First-principles data

- FeCo<sub>8</sub>Ni<sub>3</sub> (P-31m): PET-OMat-S (machine-learned potential) lowest optical phonon frequency at Γ (imaginary shown as negative) 98.44 cm^-1
- NbW<sub>2</sub>MoB<sub>4</sub> (Amm2), neutral vacancy on the boron sublattice (V<sub>B</sub>) (site 1 of 3), 24-atom cell: DFT (PBEsol) (remark: doubtful: the average over energy may be far from the value at the Fermi level itself, and can even change the other way) density of states within about 0.4 eV of the Fermi energy 0.388 states/eV per atom
- PtPd5As (P4/mmm): DFT (r2SCAN) density of states within about 0.4 eV of the Fermi energy 0.743 states/eV per atom
- corundum-type vanadium sesquioxide (R-3c): DFT (PBEsol) net magnetization 0.43 Bohr magnetons per atom